Computed values

## cubic Y2O3 in Ia-3, Cl on O's site, charge +1
r²SCAN results
Bader charge of Y (one atom 2.5 Å from the defect's centre): 2.14 e
Bader charge of Y (mean over 2 atoms 2.6 Å from the defect's centre): 2.17 e
Bader charge of Y (one atom 2.8 Å from the defect's centre): 2.19 e
Bader charge of O (mean over 2 atoms 2.9 Å from the defect's centre): -1.46 e
Bader charge of O (mean over 2 atoms 3.1 Å from the defect's centre): -1.47 e
Bader charge of O (mean over 2 atoms 3.2 Å from the defect's centre): -1.46 e

## single Y atom on suspended single-layer 1H-MoS2 with one V_S in the top face, adatom site after deposition from below
r2SCAN+rVV10 results
Bader charge of Y: 1.75 e
Hirshfeld moment of Y: 0.25 μB
net spin moment: 1 μB
shortest Y-S distance: 2.44 Å
shortest Y-Mo distance: 3.45 Å

## one Y atom on free-standing monolayer h-BN with a single B vacancy, where it lands
r2SCAN+rVV10 results
Bader charge of Y: 1.95 e
Hirshfeld moment of Y: 0.00 μB
net spin moment: 0 μB
shortest Y-N distance: 2.09 Å